| Formula | Theory | Result |
|---|---|---|
| monoclinic Y2SiO5(11-1) on top of rhombohedral CaCO3(10-14) | r2SCAN+rVV10 with HSE06 band edges | valence-band offset (Y2SiO5 minus CaCO3) 0.0992 eV; conduction-band offset (Y2SiO5 minus CaCO3) -0.474 eV |
| tetragonal InGaP2(100) [zincblende (110)] on top of hexagonal AgCoO2(10-10) | r2SCAN+rVV10 with HSE06 band edges | valence-band offset (InGaP2 minus AgCoO2) 0.864 eV; conduction-band offset (InGaP2 minus AgCoO2) -0.150 eV |
| trigonal Si3N4(10-10) on a rhombohedral RbLaO2(10-14) substrate | r2SCAN+rVV10 | work of separation 2.06 J/m^2; shortest film–substrate distance 1.62 Å; potential step due to the interface dipole 2.74 eV |
| YF3(010) with a Cu(111) overlayer | r2SCAN+rVV10 | equilibrium interfacial distance d0 2.44 Å |